Calculated properties

Formula  Symmetry  Theory  Result
Ti₂NiP₂  P2₁/m, No. 11  DFT (PBEsol)  density 5.30 g/cm³; states at Fermi level 0.36 per eV per atom
dititanium carbide  Fd3̄m, No. 227  DFT (PBE)  magnetic moment 0.00 μB/atom